α-alumina in R-3c, substitutional vanadium impurity at the aluminum site, charge 0, spin 1, about C3 symmetry, nucleus: Al with 6 O at 1.85 to 1.99 Å, 2.69 Å from the atom with the most spin
functional: DD-PBE0 on HSE06 geometries
quadrupole coupling constant CQ(²⁷Al): 2.81 MHz
atomic spin population (Voronoi partitioning): 0.001 electrons

wurtzite aluminum nitride in P6_3mc, scandium–vacancy defect pair (ScAl–VN), charge -1, spin 1, about Cs symmetry, nucleus: Al with 4 N at 1.89 to 1.90 Å, 4.84 Å from the atom with the most spin
functional: PBEsol on HSE06 geometries
quadrupole coupling constant CQ(²⁷Al): 1.84 MHz
atomic spin population (Voronoi partitioning): 0.009 electrons